clean Mo(110), surface Mo atom (bonded to H and 10 Mo, and to Si of the adsorbate; level with the adsorbate-free surface's top heavy atom; one of 3 alike) beside the adsorbed product of the step SiH4 → SiH3* + H*, surface coverage 0.89 nm⁻²; r2SCAN+rVV10 (remark: the product may have lower forms); Mo–H bond length 1.85 angstrom; length of the shortest molybdenum–molybdenum bond 2.71 angstrom; maximum bond distance r<sub>max</sub>(Mo–Mo) 3.16 angstrom; bond length between surface Mo and adsorbate Si 2.52 angstrom